At the LDA level, CoAgO<sub>2</sub> [R-3m, no. 166] shows a volume of 10 Å³ per atom.